{"formula": "NbPt3", "sg": "Pm-3m, No. 221", "case": "-0.5% biaxial strain in the (001) plane", "xc": "BEEF-vdW", "remark": "without LO-TO splitting", "highest zone-center phonon frequency [cm⁻¹]": 160}
{"formula": "B19 TiPd", "case": "+2.4% biaxial strain in the (100) plane", "xc": "GGA-PBEsol", "remark": "without LO-TO splitting", "highest zone-center phonon frequency [cm⁻¹]": 242}
{"formula": "EuOH", "sg": "R-3m, No. 166", "case": "-1.5% biaxial strain in the (0001) plane", "xc": "r²SCAN", "remark": "without LO-TO splitting", "highest zone-center phonon frequency [cm⁻¹]": 957}
{"formula": "B2 MgTl", "xc": "PET-OMAD-S (machine-learned potential)", "remark": "without LO-TO splitting", "highest zone-center phonon frequency [cm⁻¹]": 151}
{"formula": "ordered Cd0.75Hg0.25S0.5Se0.5", "sg": "R3m, No. 160", "case": "+3.38% shear strain between [0001] and [11-20]", "xc": "PET-OMat-S (machine-learned potential)", "remark": "without LO-TO splitting", "highest zone-center phonon frequency [cm⁻¹]": 262}
{"formula": "VCo", "sg": "Pm-3m, No. 221", "case": "on the lattice of VRu", "xc": "GGA-PBEsol", "remark": "without LO-TO splitting", "highest zone-center phonon frequency [cm⁻¹]": 145}
{"formula": "MgHf3O4", "sg": "Pm-3m, No. 221", "case": "on the lattice of MgHf3N4", "xc": "GGA-PBEsol", "remark": "without LO-TO splitting", "highest zone-center phonon frequency [cm⁻¹]": 407}
{"formula": "Mg3Pd4Al2", "sg": "P-3m1, No. 164", "xc": "GGA-PBEsol", "remark": "without LO-TO splitting", "highest zone-center phonon frequency [cm⁻¹]": 320}
{"formula": "In2Al4AsSb5", "sg": "P3m1, No. 156", "xc": "GGA-PBEsol", "remark": "without LO-TO splitting", "highest zone-center phonon frequency [cm⁻¹]": 343}
{"formula": "Pb3SnSe4", "sg": "R-3m", "case": "-1% biaxial strain in the (0001) plane", "xc": "GFN1-xTB (tight binding)", "remark": "without LO-TO splitting", "highest zone-center phonon frequency [cm⁻¹]": 204}
{"formula": "Sn2GeSe3", "sg": "P3m1, No. 156", "case": "-0.8% biaxial strain in the (11-20) plane", "xc": "GGA-PBEsol", "remark": "without LO-TO splitting", "highest zone-center phonon frequency [cm⁻¹]": 172}
{"formula": "Na2AgAuTe2", "sg": "P-6m2, No. 187", "xc": "GGA-PBEsol", "remark": "without LO-TO splitting", "highest zone-center phonon frequency [cm⁻¹]": 168}